Ga/Nb-substituted SrHfO3 in the perovskite structure (1 Hf-site Ga and 1 Hf-site Nb per 8 f.u.), most favorable arrangement found, cell and ions relaxed, space group P-1, referred to pseudo-cubic axes a ≤ b ≤ c; PBEsol on r2SCAN+rVV10 geometries (remark: not checked against measurements); a-axis Born effective charge averaged over the Nb atoms 7.12 e; mean Born charge of niobium in the b direction 7.21 e; average Born effective charge of Nb along the c axis 6.54 e; a-axis Born effective charge averaged over the Ga atoms 3.76 e; mean Born charge of gallium in the b direction 3.79 e; average Born effective charge of Ga along the c axis 4.33 e
Sc/Nb-substituted CaTiO3 in the perovskite structure (1 Ti-site Sc and 1 Ti-site Nb per 8 f.u.), lowest-energy config. found, stress = 0, SG P1, pseudocubic a ≤ b ≤ c; PBEsol on r2SCAN+rVV10 geometries (remark: not checked against measurements); a-axis Born effective charge averaged over the Nb atoms 7.84 e; mean Born charge of niobium in the b direction 7.88 e; average Born effective charge of Nb along the c axis 6.86 e; a-axis Born effective charge averaged over the Sc atoms 4.97 e; mean Born charge of scandium in the b direction 5.03 e; average Born effective charge of Sc along the c axis 4.81 e